First-principles data

HSE06 on r²SCAN geometries gives an O atom (bonded to 1 In, 2 Ga and 1 Zn; to 1 In and 2 Ga without the defect; 3.91 Å from the defect) at an O vacancy holding one H (charge -1; as H on metal; the missing O was bonded to 1 In and 3 Zn; nearest metals In at 1.6 Å, In at 1.8 Å, Zn at 2.0 Å, Zn at 3.6 Å and In at 3.9 Å) in amorphous InGaZnO4 generated with a cooling rate of 270 K/ps (remark: such values missed their lab check; a learned potential made the glass; metals trap two of the electrons, and in HSE06 such forms are almost never as stable as charge +1; includes a lasting rearrangement of the glass) a quadrupole coupling C_Q of ¹⁷O of 3.46 MHz.

DFT (r2SCAN) gives a Zn atom (bonded to 4 O; 3.45 Å from the defect) at an O vacancy holding one H (charge -1; as H on metal; the missing O was bonded to 2 In and 1 Zn; nearest metals Zn at 1.8 Å, In at 2.1 Å, In at 2.3 Å, In at 3.3 Å and In at 3.4 Å) in amorphous oxide with a metal composition of In:Ga:Zn = 2:1:3 (remark: not checked against measurements; a learned potential made the glass; metals trap two of the electrons, and in HSE06 such forms are almost never as stable as charge +1; includes a lasting rearrangement of the glass; without the cell's charged background, about 0.2 eV higher per unit of positive charge; with the core hole its sign may differ) an initial-state Zn 1s binding-energy shift (relative to its element's mean in the defect-free film) of 0.22 eV and an initial-state Zn 1s binding-energy shift (relative to the same atom without the defect) of 0.09 eV.

optB88-vdW//rev-vdW-DF2 gives the reaction Mo(PhEt)2* → Mo(PhEt)* + PhEt* on Mo(110) precovered with 4.6 H per nm² (1.75 nm² cell, PhEt: ethylbenzene) (remark: the same calculation in rev-vdW-DF2 missed its lab check on clean surfaces' barriers; the path may rise further; any barrier to entering the layer is left out; only an estimate, as no saddle converged) an energy of the transition state relative to the gas-phase reactant of -0.74 eV.

PBEsol on rescaled r²SCAN geometries predicts that a freestanding [110]-oriented nanowire, 0.55 nm in diameter, of Mo2N in I41/amd, no. 141 (12-atom Mo8N4 repeat unit) (remark: this method missed its lab check on elements' work functions; partly reconstructed from the ideal cut; counted from a Fermi level inside its gap) has a work function of 3.99 eV.

DFT-PBEsol predicts that 1 ML pseudomorphic Rh/Cu(111) (remark: the added element's arrangement is assumed) has a work function of 5.51 eV.

r²SCAN on r²SCAN+rVV10 geometries gives a C atom (in C6H20Hf2N3O3; bonded to 3 H and N; one of 6 alike) of the adsorbed product of the step Hf-O-H* + Hf(NMe2)4 → Hf-O-Hf(NMe2)3* + HNMe2 (earlier: HfCl4 binds at O-H and loses Cl as HCl, then H2O replaces the grafted group's Cl with OH, releasing HCl (three times)) on α-cristobalite SiO2(101) with 4.9 single silanols per nm² (coverage 0.61 per nm²) (remark: the product may have lower forms) a Bader charge of C (ground state) of 0.34 e, a Bader charge of C (with the core hole, counting its charge) of -0.72 e, an adsorbate's gain of Bader electrons with the core hole (which overstates the charge transfer) of 0.08 and a range of the initial-state C 1s shifts over the like atoms (highest less lowest) of 0.39 eV.

r²SCAN + harmonic transition-state theory predicts that interstitial O diffusion in Al3Ru2 in I4/mmm, no. 139 (along the fastest diffusion direction, in the (001) plane) (remark: not checked against measurements) has a log10 of the diffusivity in m²/s (100 °C) of -11.1, a log10 of the diffusivity in m²/s (400 °C) of -9.0, a log10 of the diffusivity in m²/s (800 °C) of -8.1, an activation energy of diffusion (Arrhenius slope at 400 °C) of 0.34 eV and a log10 of the diffusion prefactor D0 in m²/s (400 °C) of -6.5.

PBE0-D3(BJ) gives the gas-phase reaction PH2(vinyl) → PH2 + vinyl a P-C distance to the leaving ligand in the reactant of 1.823 Å, a total Wiberg-Mayer bond order to the leaving ligand of 1.01, a relaxed force constant of the bond that breaks of 311 N/m, a Bader charge on the leaving ligand in the reactant of -0.54 e and an electronic dissociation energy to unrelaxed fragments of 367 kJ/mol.

PBEsol + Landauer transport predicts that Si at the Σ7(321)[-111] symmetric tilt GB in fcc Ir (replacing Ir, 1.21 solute atoms per nm²) (remark: the same calculation in r2SCAN missed its lab check on pure metals' clean boundaries; may not be converged) has a specific resistance added to the clean boundary's of -0.048 fΩ m², a specific resistance of 0.675 fΩ m², a mean electron reflection probability of 57.7 % and a Landauer conductance per area of 0.8546 ×10¹⁵ S/m².

LAK on r²SCAN geometries gives an O atom (bonded to 1 In and 3 Zn at 1.96 to 2.10 Å) in amorphous oxide with a metal composition of In:Ga:Zn = 1:1:4 (defect-free, melt-quenched sample 3) (remark: such values missed their lab check; a learned potential made the glass) a quadrupole coupling C_Q of ¹⁷O of -3.14 MHz.

rev-vdW-DF2 predicts that the band of the O-H stretch of OH bonded to two Hf (the lower in wavenumber of 2 such; one mode per cell) at the reacting site after the step O-HfCl3* + H2O → O-HfCl2(OH)* + HCl (earlier: HfCl4 binds at O-H and loses Cl as HCl) on hydroxylated monoclinic HfO2(-111) slab carrying 2.3 bridging and 2.3 terminal OH groups per square nanometer (1.3 nm² surface cell) (remark: not checked against measurements; the product may have lower forms) has an infrared intensity (per cell, field normal to the surface) of 0.6 km/mol.

HSE06 on r²SCAN geometries predicts that a Zn atom (bonded to 4 O; 3.51 Å from the defect) at interstitial H (charge -1; as H on metal; nearest metals Zn at 1.7 Å, Zn at 1.8 Å, Zn at 2.6 Å, Zn at 3.3 Å and Zn at 3.3 Å) in amorphous GaZnO_x (Ga/Zn = 1/5) (remark: such values missed their lab check; a learned potential made the glass; usually not the lowest form at this charge) has a quadrupole coupling C_Q of ⁶⁷Zn of 7.9 MHz.

r²SCAN with HSE06 band edges predicts that a Fe_i center in α-Al2O3 (remark: a lower state may be missing; the carriers may be the host's own; a charge may not be stable; a further charge may be stable) has a highest stable charge of 4 e.

r²SCAN + SOC gives Pd2YO4 in I41/a, no. 88 (r2SCAN-relaxed structure) a product ρλ of resistivity and mean free path (constant mean free path, along a) of 19.0 ×10⁻¹⁶ Ω m², a product ρλ of resistivity and mean free path (constant mean free path, along c) of 1240 ×10⁻¹⁶ Ω m² and a product ρλ of resistivity and mean free path (constant mean free path, from the conductivity's mean over directions) of 28.3 ×10⁻¹⁶ Ω m².

transition-state theory on optB88-vdW//r²SCAN+rVV10 (no better than guessing on published processes) gives the initial uptake of WCl5 after the inhibitor aniline (100 Pa; a full layer wherever it stays) on adsorbate-free W(110) against non-crystalline Si3N4 with 4.3 NH2 and 4.3 NH per square nanometre (P_prec = 10 Pa) (remark: r2SCAN+rVV10 missed its lab check on sticking probabilities; first steps on ideal surfaces, not a film's selectivity; one patch of a glass that a learned potential made; the slab has a lower form; this approach missed its lab check on selectivity; uptake on W(110) may be too high) a log10 of the uptake rate on W(110) over that on Si3N4 (250 °C) of 0.0, a log10 of the uptake rate on W(110) over that on Si3N4 (400 °C) of 0.0 and a log10 of the uptake rate on W(110) over that on Si3N4 (550 °C) of 0.0.

ωB97M-V/SMD//B3LYP-D4 predicts that the intermediate in the aqueous oxidation of the Si-C bond of SiF3-CH3 (a cluster model of a low-k organosilicate) by H2O2 (3 further explicit waters, etchant at 1 mol/L, multistep oxidation; at this point: adduct) has a Si-C Wiberg bond order (bond to the leaving group) of 0.78, an intrinsic atomic orbital charge on the central Si of 1.92 e, an intrinsic atomic orbital charge on the leaving C of -0.94 e and a Si-O Wiberg bond order (new bond) of 0.46.